DFT results

r2SCAN+rVV10 run on (101) surface of α-cristobalite SiO2 with 4.9 Q³ silanols per nm², reaction O-SiH2(NMe2)* + H2O → O-SiH2(OH)* + HNMe2 (co-reactant's ligand exchange; following O-H* + SiH2(NMe2)2 → O-SiH2(NMe2)* + HNMe2; the grafted Si is bonded to one O of the surface), 1.63 nm² cell finished: zero-point energy correction to the activation barrier from the adsorbed state = 0.01 eV, ZPE(TS) − ZPE(separated reactants) = 0.12 eV, zero-point vibrational energy (ZPVE) correction to the adsorption energy prior to reaction = 0.11 eV, ΔZPE (separated reactants → separated products) = 0.09 eV